Task: estimate the DFT-HSE06 result for AgF6ScZn (P-31c, No. 163).
Answer: calculated minimum vertical gap between the valence and conduction bands 4.75 eV and bandgap calculated with spin–orbit coupling (SOC) 4.67 eV